Calculated properties

V2MoCr (#225), point defect Hf_Mo, 1 out of 8 by rev-vdW-DF2 → density of electronic states g(E) within roughly 0.4 eV on either side of the Fermi level 1.052 states/eV per atom
ZrNi6Si4 (#187), point defect Ge_Si (6-fold site), Ge doping level: 25% by r2SCAN meta-GGA → cell length a 6.593 Å, c-axis lattice parameter 3.597 Å, ⟨d_NN⟩ (dopant site, 6-fold coordination) 2.385 Å, volume change per atom 2.053 %
CrPt2Al (P4/mmm) by MACE-MPA-0 (machine-learned potential) → C44 97.21 GPa, VRH Poisson's ratio 0.330
LaGaGe (#156), point defect V_Ge^{0}, relative to the pure elements, supercell of 24 atoms by MS2 (remark: doubtful: it includes the strain energy of another functional's geometry) → energy of formation 1.8 eV
Y2ScInN4 (#25) by OFR2 → theoretical largest spacing between adjacent energy levels near the Fermi level 0.928 eV, theoretical energy gap between occupied and unoccupied states 0.928 eV
Y5Cu4Al(101) (#123), 10.1-Å-thick slab by SG4 (remark: doubtful: it includes the strain energy of another functional's geometry) → E_surf 1.6 J/m2
PbMn2I6 (#12), two-dimensional structure, 2 layers thick by r²SCAN+D3(BJ) → maximum spin magnetic moment on a single atom 4.651 μ_B
Ba2PdZn4Ge3 (#21) by DFT (PBEsol) → density of electronic states g(E) within roughly 0.4 eV on either side of the Fermi level 0.290 states/eV per atom
CuAl2-type dichromium boride by r²SCAN+rVV10 → density of electronic states g(E) within roughly 0.4 eV on either side of the Fermi level 0.742 states/eV per atom
MnFeCo3Ni2Pd (#2) by MACE-MPA-0 (machine-learned potential) → average volume per atom 12 Å³/atom
Ru2Co (#164), point defect Fe_Ru, 1 out of 18 by r2SCAN meta-GGA → density of electronic states g(E) within roughly 0.4 eV on either side of the Fermi level 1.135 states/eV per atom, spin polarization ratio near the Fermi energy -17.29 %, maximum spin magnetic moment on a single atom 2.960 μ_B
GeNO2 (Pm), Ga substituting for Ge (site 2 of 2), 1 in 8 by DFT-LDA → theoretical largest spacing between adjacent energy levels near the Fermi level 2.903 eV, theoretical energy gap between occupied and unoccupied states 0.000 eV